DFT results

clean (0001) facet of Ru, reaction Hf(NMe2)4 → Hf(NMe2)3* + NMe2* (Hf(NMe2)4 = tetrakis(dimethylamido)hafnium) at a full inhibitor layer of butylsilane (bound by SiH3(nBu) → SiC4H10* + H2; 6.3 per nm²), less one molecule per cell,, in-plane cell area 1.57 nm², pressure of the gas 10 Pa by transition-state theory on r2SCAN+rVV10 (remark: not checked against measurements; a surface atom is drawn up, over an unknown barrier; from a constrained structure, not a true saddle; the reference layer relaxed to a lower form; with estimated vibrations) => log10 of the pre-exponential factor for the reaction from the adsorbed state in s⁻¹ at 250 °C 8.6, log10(k/s⁻¹) from the adsorbed state at 250 °C -52.7
clean (111) facet of Cu, reaction [C6H5N]H* + Ta(NMe2)5 → [C6H5N]Ta(NMe2)4* + HNMe2 (Ta(NMe2)5 = pentakis(dimethylamido)tantalum) at a full inhibitor layer of aniline (bound by aniline → C6H6N* + ½ H2; 5.4 per nm²), in-plane cell area 1.48 nm², pressure of the gas 10 Pa by transition-state theory on r2SCAN+rVV10 (remark: not checked against measurements; a lower path may exist; an inhibitor lifts off the surface, over an unknown barrier; from a constrained structure, not a true saddle; includes a rearrangement of the surface; its electronic state is in doubt; with estimated vibrations) => log10 of the pre-exponential factor for the reaction from the adsorbed state in s⁻¹ at 250 °C 14.1, log10(k/s⁻¹) from the adsorbed state at 250 °C -61.8
pristine TiN(100), reaction Si2Cl6 → SiCl3* + SiCl3* at a full inhibitor layer of aniline (bound by aniline → C6H6N* + ½ H2; 4.5 per nm²), in-plane cell area 1.78 nm², pressure of the gas 10 Pa by transition-state theory on r2SCAN+rVV10 (remark: not checked against measurements; a higher saddle may lie on the way; its electronic state is in doubt; other bonds change too; the inhibitors move aside, over an unknown barrier; with estimated vibrations) => log10 of the pre-exponential factor for the reaction from the adsorbed state in s⁻¹ at 400 °C 11.8, log10(k/s⁻¹) from the adsorbed state at 400 °C -11.7
bare W(110), reaction [C6H12BO2]* + HfCl4 → Cl* + [C6H12BO2]HfCl3* at a full inhibitor layer of pinacolborane (bound by HBpin → BC6H12O2* + ½ H2; 2.7 per nm²), 1.48 nm² cell, gas at 10 Pa by transition-state theory on r2SCAN+rVV10 (remark: not checked against measurements; from a constrained structure, not a true saddle; the top may be a constrained point on the way into the layer; with estimated vibrations) => log10 of the pre-exponential factor for the reaction from the adsorbed state in s⁻¹ at 250 °C 11.6, log10(k/s⁻¹) from the adsorbed state at 250 °C -7.5
amorphous SiO2 with 4.1 OH per nm², reaction O-[C3H9Si]* + AlH3(NMe3) → O-AlH2(NMe3)* + [C3H9Si]H (AlH3(NMe3) = trihydrido(trimethylamine)aluminium) at a full inhibitor layer of (dimethylamino)trimethylsilane (bound by SiMe3(NMe2) + H* → SiC3H9* + C2H7N; 2.8 per nm²), 1.45 nm² cell, gas at 10 Pa by transition-state theory on r2SCAN+rVV10 (remark: not checked against measurements; one patch of a glass that a learned potential made; the slab has a lower form; with estimated vibrations) => log10 of the pre-exponential factor for the reaction from the adsorbed state in s⁻¹ at 250 °C 11.3, log10(k/s⁻¹) from the adsorbed state at 250 °C 2.0
amorphous WO3 with 4.1 OH per nm² (a model of tungsten's native oxide), reaction O-[C6H11]* + Ru(EtCp)2 → O-Ru(EtCp)* + [C6H11]EtCp (Ru(EtCp)2 = bis(ethylcyclopentadienyl)ruthenium) at a full inhibitor layer of 3-hexyne (bound by hexyne + H* → C6H11*; 2.7 per nm²), less one molecule per cell,, 1.46 nm² cell, gas at 10 Pa by transition-state theory on r2SCAN+rVV10 (remark: not checked against measurements; from a constrained structure, not a true saddle; one patch of a glass that a learned potential made; with estimated vibrations) => log10 of the pre-exponential factor for the reaction from the adsorbed state in s⁻¹ at 250 °C 13.2, log10(k/s⁻¹) from the adsorbed state at 250 °C -36.9
clean (0001) facet of Co, reaction Ru(tmm)(CO)3 → C7H5O3Ru* + H* (by C-H scission; Ru(tmm)(CO)3 = tricarbonyl(trimethylenemethane)ruthenium) at a full inhibitor layer of ethanol (bound by EtOH → C2H5O* + ½ H2; 5.4 per nm²), less one molecule per cell,, in-plane cell area 1.47 nm², pressure of the gas 10 Pa by transition-state theory on r2SCAN+rVV10 (remark: not checked against measurements; from a constrained structure, not a true saddle; the inhibitors move aside, over an unknown barrier; the reference layer relaxed to a lower form; the top may be a constrained point on the way into the layer; with estimated vibrations) => log10 of the pre-exponential factor for the reaction from the adsorbed state in s⁻¹ at 250 °C 12.8, log10(k/s⁻¹) from the adsorbed state at 250 °C 4.3, log10 of the reverse rate constant in s⁻¹ at 250 °C 10.6, log10 of the reactive sticking probability at 250 °C -9.3
amorphous Al2O3 with 7.2 OH per nm², reaction O-H* + MoO2Cl2 → O-MoO2Cl* + HCl at a full inhibitor layer of trimethoxy(phenyl)silane (bound by SiPh(OMe)3 + H* → SiC8H11O2* + CH4O; 1.8 per nm²), less one molecule per cell,, 1.11 nm² cell, gas at 10 Pa by transition-state theory on r2SCAN+rVV10 (remark: not checked against measurements; one patch of a glass that a learned potential made; the slab has a lower form; with estimated vibrations) => log10 of the pre-exponential factor for the reaction from the adsorbed state in s⁻¹ at 400 °C 13.2